Simulation summary

r2SCAN+rVV10 predicts that tetragonal (P42/nmc) Hf0.5Zr0.5O2 with Sc on 6.25% of the cation sites and Cl on 3.12% of the anion sites (stress-free, one quasi-random Hf15Zr15Sc2O62Cl2 cell) (remark: the tetragonal cell is distorted, and is tetragonal only on average) has a mean Born dynamical charge of Sc of 3.83 e, a mean Born dynamical charge of Hf of 5.24 e, a mean Born dynamical charge of Zr of 5.33 e, a mean Born dynamical charge of O of -2.64 e and a mean Born dynamical charge of Cl of -1.22 e.

r2SCAN+rVV10 predicts that polar o-Hf<sub>0.5</sub>Zr<sub>0.5</sub>O<sub>2</sub> co-doped with cation-site Sc (3.12%) and anion-site H (1.56%) (stress-free, one quasi-random Zr16Hf15ScO63H cell) has a mean Born dynamical charge of Sc of 3.90 e, a mean Born dynamical charge of Hf of 5.24 e, a mean Born dynamical charge of Zr of 5.32 e, a mean Born dynamical charge of O of -2.64 e and a mean Born dynamical charge of H of -0.98 e.